Computed values

compound & space group & functional & formation energy [eV/atom] & expt. \\
\hline
La₂O₁₂Te₃ & C2/c, No. 15 & HSE & -1.7 & - \\
FeIr₂Mg & P4/mmm, No. 123 & r²SCAN & -0.3 & - \\
Pt₂Ta₅ & I4/mmm, No. 139 & r²SCAN & -0.4 & - \\
Ge3N4 & I-43d & r²SCAN & -0.1 & Ge3N4 (phase not stated): formation enthalpy = -65.27 kJ/mol (298 K) \\
BHP & P-3m1, No. 164 & r²SCAN & -0.3 & - \\
CuO₅Zr₂ & P2₁/c, No. 14 & r2SCAN+U+rVV10 & -3.0 & - \\
As₃SbSi₃ & C2/m, No. 12 & r2SCAN+D4 & -0.1 & - \\
Ag₂HfI₆ & Fdd2, No. 43 & r2SCAN+rVV10 & -0.7 & - \\
Ni₄O₁₆VW₃ & P2, No. 3 & r²SCAN & -1.9 & - \\
Ba₂BeN₂O₂Si & Pmna, No. 53 & r2SCAN+rVV10 & -2.2 & - \\
LiBa15GdNi15O32 & P1 & r2SCAN+U & -2.1 & - \\
La2S3 & I-42d & r2SCAN+rVV10 & -2.5 & La2S3 (phase not stated): formation enthalpy = -1284 kJ/mol (298 K) \\
Ba₅O₉Sn₂ & I4/mmm, No. 139 & r²SCAN & -2.6 & - \\
AlO₆Ti₃ & R-3, No. 148 & r²SCAN & -3.1 & - \\
F₁₆La₁₆Ni₇O₂₄V & P-1, No. 2 & r2SCAN+U & -3.4 & - \\
Lu2SeS2 & R-3m & rev-vdW-DF2 & -1.9 & - \\